Computed values

D019 GaMn3 was studied in DFT (r2SCAN), where its percent change in lattice parameter a per 1% change in volume equals 0.36 and its axial strain ε_c (%) at a volume strain of 1% equals 0.29.
CaSi2O5 [P-1] was studied in DFT (r2SCAN), where its percent change in lattice parameter a per 1% change in volume equals 0.62, its percent change in lattice parameter b per 1% change in volume equals 0.18 and its axial strain ε_c (%) at a volume strain of 1% equals 0.26.
Nb2GaC MAX phase [P63/mmc] was studied in DFT (r2SCAN), where its percent change in lattice parameter a per 1% change in volume equals 0.35 and its axial strain ε_c (%) at a volume strain of 1% equals 0.30.
Within DFT (r2SCAN), orthorhombic YF3 [Pnma, no. 62] is found to have a percent change in lattice parameter a per 1% change in volume of 0.02, a percent change in lattice parameter b per 1% change in volume of 0.30 and an axial strain ε_c (%) at a volume strain of 1% of 0.67.
W2SeS3 [P-6m2] was studied in r2SCAN+rVV10, where its percent change in lattice parameter a per 1% change in volume equals 0.10 and its axial strain ε_c (%) at a volume strain of 1% equals 0.80.
HoCsSiS4 [P2_12_12_1, no. 19] was studied in r2SCAN+rVV10, where its percent change in lattice parameter a per 1% change in volume equals 0.33, its percent change in lattice parameter b per 1% change in volume equals 0.24 and its axial strain ε_c (%) at a volume strain of 1% equals 0.44.
Within DFT (r2SCAN), GaSr6N5 [P6_3/mcm, no. 193] is found to have a percent change in lattice parameter a per 1% change in volume of 0.32 and an axial strain ε_c (%) at a volume strain of 1% of 0.35.
Within DFT (r2SCAN), HfSi2O6 [C2/c, no. 15] is found to have a percent change in lattice parameter a per 1% change in volume of 0.37, a percent change in lattice parameter b per 1% change in volume of 0.25 and an axial strain ε_c (%) at a volume strain of 1% of 0.34.
two-layer pseudowollastonite (CaSiO3) [C2/c, no. 15] was studied in DFT (r2SCAN), where its percent change in lattice parameter a per 1% change in volume equals 0.41, its percent change in lattice parameter b per 1% change in volume equals 0.44 and its axial strain ε_c (%) at a volume strain of 1% equals 0.18.
Sr3P6O6N8 [P-3, no. 147] was studied in DFT (r2SCAN), where its percent change in lattice parameter a per 1% change in volume equals 0.25 and its axial strain ε_c (%) at a volume strain of 1% equals 0.49.
graphite (C) [P6_3/mmc, no. 194] was studied in r2SCAN+rVV10, where its percent change in lattice parameter a per 1% change in volume equals 0.03 and its axial strain ε_c (%) at a volume strain of 1% equals 0.94.
Ca4GeN4 [P21/c] was studied in DFT (r2SCAN), where its percent change in lattice parameter a per 1% change in volume equals 0.28, its percent change in lattice parameter b per 1% change in volume equals 0.33 and its axial strain ε_c (%) at a volume strain of 1% equals 0.41.
Within DFT (r2SCAN), Mo2NdTlO8 [P4/nnc, no. 126] is found to have a percent change in lattice parameter a per 1% change in volume of 0.43 and an axial strain ε_c (%) at a volume strain of 1% of 0.14.
Within DFT (r2SCAN), Si3C [P-4m2, no. 115] is found to have a percent change in lattice parameter a per 1% change in volume of 0.36 and an axial strain ε_c (%) at a volume strain of 1% of 0.28.
Mg2CaAs2 [P-3m1, no. 164] was studied in DFT (r2SCAN), where its percent change in lattice parameter a per 1% change in volume equals 0.30 and its axial strain ε_c (%) at a volume strain of 1% equals 0.40.
PbNiY [Pnma, no. 62] was studied in DFT (r2SCAN), where its percent change in lattice parameter a per 1% change in volume equals 0.44, its percent change in lattice parameter b per 1% change in volume equals 0.34 and its axial strain ε_c (%) at a volume strain of 1% equals 0.22.